Calculated properties

Q: What does OFR2 give for Zr2Pt2Se5Te3 (Pm, No. 6) (+1.6% axial strain along [100] at fixed cross-section)?
A: The average DOS within approximately ±0.4 eV of the Fermi level is 0.253 states/eV per atom.

Task: estimate the DFT-PBEsol result for the Ta-Ga compound Ta5Ga6 (Cmmm, No. 65) (pressurized to 20 GPa).
Answer: average DOS within approximately ±0.4 eV of the Fermi level 0.397 states/eV per atom

Task: estimate the DFT (r2SCAN) result for Cd2Ge2PBi2As (P1, No. 1).
Answer: average DOS within approximately ±0.4 eV of the Fermi level 0.100 states/eV per atom

Task: estimate the PBEsol+SOC result for FeRh2Ge (iron rhodium germanide) (I4/mmm, No. 139) (parallel spins).
Answer: average DOS within approximately ±0.4 eV of the Fermi level 0.817 states/eV per atom, maximum local spin moment 2.946 μB and maximum magnitude of the site-projected orbital moment 0.072 μB

Task: estimate the DFT (LDA) result for FeGa5 (I4/mcm).
Answer: average DOS within approximately ±0.4 eV of the Fermi level 0.639 states/eV per atom, spin polarisation near the Fermi level -21.49 % and maximum local spin moment 0.646 μB

Task: estimate the HSE06+D3(BJ) result for TaSn3S8 (tantalum tin sulfide) (P-3m1, No. 164) (-1.5% isotropic strain within the (0001) plane).
Answer: average DOS within approximately ±0.4 eV of the Fermi level 0.119 states/eV per atom

Task: estimate the mBEEF result for Nb4CoNi3Si4 (niobium cobalt nickel silicide) (Pm, No. 6).
Answer: average DOS within approximately ±0.4 eV of the Fermi level 0.572 states/eV per atom

Task: estimate the DFT-PBEsol result for NbPd3Ge2 (niobium palladium germanide) (P63/mmc, No. 194).
Answer: average DOS within approximately ±0.4 eV of the Fermi level 0.700 states/eV per atom

Task: estimate the r2SCAN+rVV10 result for the Li-Zr-Co-Pb compound LiZrCoPb (P4/nmm, No. 129).
Answer: average DOS within approximately ±0.4 eV of the Fermi level 0.676 states/eV per atom

Task: estimate the hybrid DFT (HSE06) result for the Ag-Cu-Au compound Ag2CuAu9 (C2/m, No. 12).
Answer: average DOS within approximately ±0.4 eV of the Fermi level 0.220 states/eV per atom

Q: What does MS0 give for ZrNbSn2S8 (zirconium niobium tin sulfide) (Pm, No. 6)?
A: The average DOS within approximately ±0.4 eV of the Fermi level is 0.205 states/eV per atom.

Q: What does DFT (LDA) give for TaNbN2 (tantalum niobium nitride) (P-3m1, No. 164)?
A: The average DOS within approximately ±0.4 eV of the Fermi level is 0.288 states/eV per atom.

Task: estimate the DFT (LDA) result for Mg2Ge3ZnS6 (P2/m, No. 10) (in the Mg2Cd3ZnS6 lattice).
Answer: average DOS within approximately ±0.4 eV of the Fermi level 0.053 states/eV per atom

Task: estimate the DFT (r2SCAN) result for the Mn-Pt-Ni compound MnPt3Ni12 (P4/mmm, No. 123).
Answer: average DOS within approximately ±0.4 eV of the Fermi level 0.986 states/eV per atom, spin polarisation near the Fermi level -65.84 % and maximum local spin moment 3.699 μB

Task: estimate the DFT (r2SCAN) result for In3Ga5N5As3 (Pmm2, No. 25).
Answer: average DOS within approximately ±0.4 eV of the Fermi level 0.076 states/eV per atom

Task: estimate the DFT (r2SCAN) result for the Pd-Li-Cu compound Pd7LiCu4 (Pmm2, No. 25).
Answer: average DOS within approximately ±0.4 eV of the Fermi level 0.689 states/eV per atom

Q: What does MS-B86bl give for V2PdHgS4 (vanadium palladium mercury sulfide) (P312, No. 149)?
A: The average DOS within approximately ±0.4 eV of the Fermi level is 0.418 states/eV per atom.

Task: estimate the PBEsol+SOC result for UNi2B2C (I4/mmm, No. 139) (uniaxial strain ε = +2.25% along [110]).
Answer: average DOS within approximately ±0.4 eV of the Fermi level 1.061 states/eV per atom, maximum local spin moment 0.723 μB and maximum magnitude of the site-projected orbital moment 0.701 μB

Q: What does WC give for Zr4NiGa (P4/mcc) (at 9 GPa)?
A: The average DOS within approximately ±0.4 eV of the Fermi level is 1.169 states/eV per atom.

Task: estimate the DFT-PBEsol result for Fe3CoPd2Ni6 (P4mm) (+1.5% biaxial strain in the (110) plane).
Answer: average DOS within approximately ±0.4 eV of the Fermi level 0.856 states/eV per atom, spin polarisation near the Fermi level -57.35 %, maximum local spin moment 3.001 μB, strain energy 6.864 meV/atom and average in-plane stress (tensile positive) 6.253 GPa

Task: estimate the HSE06+D3(BJ) result for NbMo3Se6Te2 (P3m1, No. 156) (-1.6% isotropic strain within the (0001) plane) (remark: doubtful: the average over energy may be far from the value at the Fermi level itself, and can even change the other way).
Answer: average DOS within approximately ±0.4 eV of the Fermi level 0.209 states/eV per atom

Q: What does rMS-RPBEl give for InGaAl10N10As2 (P1) (+3% uniaxial strain along [100])?
A: The average DOS within approximately ±0.4 eV of the Fermi level is 0.045 states/eV per atom.

Q: What does DFT-PBEsol give for the Pd-Cu compound PdCu4 (P42/m, No. 84)?
A: The average DOS within approximately ±0.4 eV of the Fermi level is 0.323 states/eV per atom.

Task: estimate the DFT-PBEsol result for the Zr-Co-In compound Zr2CoIn8 (P4/mmm, No. 123).
Answer: average DOS within approximately ±0.4 eV of the Fermi level 0.455 states/eV per atom

Q: What does hybrid DFT (HSE06) give for Ni2GeSe4 (Fd-3m, No. 227) (remark: doubtful: the run may have ended in a false, metastable or unconverged electronic or spin state)?
A: The average DOS within approximately ±0.4 eV of the Fermi level is 0.539 states/eV per atom.

Task: estimate the TPSS result for Nb2RuIrO8 (niobium ruthenium iridium oxide) (Imm2, No. 44).
Answer: average DOS within approximately ±0.4 eV of the Fermi level 0.248 states/eV per atom, spin polarisation near the Fermi level -28.97 % and maximum local spin moment 0.633 μB

Task: estimate the rev-vdW-DF2 result for Pt4S5Te3 (Pm) (+1.5% shear strain between [100] and [010]).
Answer: average DOS within approximately ±0.4 eV of the Fermi level 0.313 states/eV per atom, strain energy 0.839 meV/atom and tangential stress 0.867 GPa

Q: What does HSE12s give for Mo2CrRuN4 (molybdenum chromium ruthenium nitride) (P3m1, No. 156) (ordering with P3m1 symmetry, 9% of pairs unlike)?
A: The average DOS within approximately ±0.4 eV of the Fermi level is 0.505 states/eV per atom.

Q: What does LDA (VWN) give for InBSbAs (Pmm2)?
A: The average DOS within approximately ±0.4 eV of the Fermi level is 0.190 states/eV per atom.

Q: What does DFT-PBEsol give for WAs (tungsten arsenide) (Cmcm, No. 63)?
A: The average DOS within approximately ±0.4 eV of the Fermi level is 0.567 states/eV per atom.

Task: estimate the rev-vdW-DF2 result for 4Hb-TaS2 (P63/mmc) (-3% uniaxial strain along [1-100]).
Answer: average DOS within approximately ±0.4 eV of the Fermi level 0.510 states/eV per atom, strain energy 9.917 meV/atom and uniaxial stress σ (positive in tension) -5.481 GPa

Q: What does DFT-PBEsol give for Ti2TaMoC3 (P-1) (+0.5% biaxial strain in the (010) plane)?
A: The average DOS within approximately ±0.4 eV of the Fermi level is 0.429 states/eV per atom, the strain energy is 0.810 meV/atom and the average in-plane stress (tensile positive) is 2.233 GPa.